With r2SCAN+rVV10, we obtain for the reaction Si-CH3 + HBr → Si-Br + CH4 of one molecule with one Si-CH3 bond in methylated silica glass (SiCOH) with three Si atoms per methyl group (simulation cell Si30C10O55H30) (at one 1.84 Å bond picked for a low product, with the attacked Si bonded to 3 O and 1 C, and the leaving C to 3 H and 1 Si at angles of 111°, 111° and 111° to the bond, in the product) (remark: the glass is a bond-switching model) a partial charge of the attacked silicon from Bader analysis of 3.15 e and a Bader charge q of the Br from the incoming molecule of -0.71 e.
Calculations on the reaction Si-H + HBr → Si-Br + H2 of one molecule with one Si-H bond in hydrogenated amorphous silicon carbide (SiC:H) with 42% H (modelled as Si40C44H60) (at one 1.48 Å bond picked as typical, with the attacked Si bonded to 1 H, 1 C and 2 Si, and the leaving H to 1 Si, at the transition state) with r2SCAN+rVV10 (remark: the glass is a bond-switching model; the highest of 2 saddles; a higher saddle may lie on the way) yield a partial charge of the attacked silicon from Bader analysis of 0.56 e, a net atomic charge of the leaving H from Bader analysis of 0.05 e, a Bader charge q of the Br from the incoming molecule of -0.57 e and a net Bader charge on the transferring H of -0.09 e.
Calculations on the reaction Si-O + H2 → Si-H + H-O of one molecule with one Si-O bond in SiO2 (amorphous, densified) (at one 1.65 Å bond picked for a low product, with the attacked Si bonded to 4 O, and the leaving O to 2 Si at an angle of 124° to the bond, at the transition state) with r2SCAN+rVV10 (remark: the glass is a bond-switching model) yield a partial charge of the attacked silicon from Bader analysis of 3.20 e, a net atomic charge of the leaving O from Bader analysis of -1.53 e, an AIM charge on the attacking hydrogen atom from the reactant molecule of -0.52 e and a net Bader charge on the transferring H of 0.46 e.
With r2SCAN+rVV10, we obtain for the reaction Si-O + HBr → Si-Br + H-O of one molecule with one Si-O bond in SiO2 (amorphous, Si:OH = 6:1, model formula Si36O75H6) (at one 1.63 Å bond picked for a low transition state, with the attacked Si bonded to 4 O, and the leaving O to 2 Si at an angle of 136° to the bond, before the molecule comes) (remark: the glass is a bond-switching model) a partial charge of the attacked silicon from Bader analysis of 3.26 e and a net atomic charge of the leaving O from Bader analysis of -1.62 e.